Computed values

Within DFT-r2SCAN, WLu₂O₆ [P2/c] is found to have a net magnetic moment μ of 0.00 Bohr magnetons per atom.

Within DFT-r2SCAN, BiAgS [Pnma] is found to have an average volume per atom of 28.4 Å3/atom.

NiHf2S4 [C2/m] was studied in DFT-r2SCAN, where its ΔEf equals -1.54 eV atom⁻¹.

Within DFT-r2SCAN, a (0 1 1)-oriented Ga₂BaTe₂Se₂ surface [Cccm] is found to have an adsorption energy of the undissociated H₂ molecule with the r²SCAN meta-GGA of -0.09 eV.

Within r²SCAN+rVV10, Se₃₃S₄ [C2] is found to have a ΔEf of 0.01 eV atom⁻¹.

a (112̄0)-oriented BiSr₂Li₃ surface [R3̄m] was studied in RPBE (remark: on (11−20), next to Li and Sr), where its Ea(N₂(g) dissociative adsorption, RPBE) equals 0.05 eV, its DFT-RPBE N₂ dissociation barrier relative to the adsorbed molecule equals 1.07 eV and its RPBE dissociative adsorption energy of N₂ (adjacent fragments) equals -1.91 eV.

Nb₃C₂O₂ [R3̄m] was studied in DFT-r2SCAN, where its volumetric mass density equals 6.78 g cm⁻³, its energy above the convex hull of competing phases equals 116 meV atom⁻¹, its cohesion energy equals 7.19 eV atom⁻¹ and its density of states at the Fermi energy equals 0.47 per eV per atom.

HgPbS₂ [Fd3̄m] was studied in r²SCAN+rVV10, where its average volume per atom equals 23.3 Å3/atom.